First-principles data

Crystal  Space group  System  Method  Remark  Result
MgPt2Ti2  P4/mbm  -  DFT (PBEsol)  -  DOS within ~0.4 eV of E_F 0.799 states/eV per atom
GaGeIn2La6  F222  -  r2SCAN meta-GGA  -  DOS within ~0.4 eV of E_F 0.768 states/eV per atom
GeNi3PdSi3  Pm  V_Ge^0 center, 32-atom simulation cell  GAM  -  DOS within ~0.4 eV of E_F 0.321 states/eV per atom
Pt2S3Se5Sn2  P3m1  -  optB86b-vdW  -  DOS within ~0.4 eV of E_F 0.174 states/eV per atom
GePt10Sc2Si  I4/mmm  -  HSE06 hybrid DFT  -  DOS within ~0.4 eV of E_F 0.257 states/eV per atom
AgAl6Sr  P4/mmm  V_Ag^0 center, 32-atom simulation cell  HSE06 hybrid DFT  -  DOS within ~0.4 eV of E_F 0.253 states/eV per atom
Co4NbRh  F-43m  Cu_Co center, site fraction 1/16  DFT (PBEsol)  -  DOS within ~0.4 eV of E_F 1.297 states/eV per atom; spin polarization near the Fermi level -50.18 %; total spin moment per cell 20.62 μB; maximum local spin moment 1.394 μB
NbNiTe5  P2_1/m  Co_Ni center, site fraction 1/4  r2SCAN meta-GGA  -  DOS within ~0.4 eV of E_F 0.356 states/eV per atom
C2CuGaHf4  P-6m2  V_Hf^0 center (site 1 of 2), 32-atom simulation cell  r2SCAN meta-GGA  -  DOS within ~0.4 eV of E_F 0.518 states/eV per atom
Ca2NSbZn  P4/mmm  -  MGGAC  -  DOS within ~0.4 eV of E_F 0.086 states/eV per atom
LaN2W  C2/m  -  SOGGA  -  DOS within ~0.4 eV of E_F 0.332 states/eV per atom
purple plague (Al2Au)  -  -  r2SCAN meta-GGA  -  DOS within ~0.4 eV of E_F 0.288 states/eV per atom
Cu2PbSe4Zn  Fmm2  -  r2SCAN meta-GGA  -  DOS within ~0.4 eV of E_F 0.351 states/eV per atom
MgO4Ti2  I4_1/amd  Cd_Ti center, site fraction 1/8  HSE06 hybrid DFT  doubtful: the cell isn't fully relaxed  DOS within ~0.4 eV of E_F 0.077 states/eV per atom; spin polarization near the Fermi level 100 %; total spin moment per cell 6 μB; maximum local spin moment 0.742 μB
BaCu2Sr3  C2/m  -  v2-sregTM  -  DOS within ~0.4 eV of E_F 0.928 states/eV per atom
Cr5V  Cmmm  -  DFT (PBEsol)  -  DOS within ~0.4 eV of E_F 0.622 states/eV per atom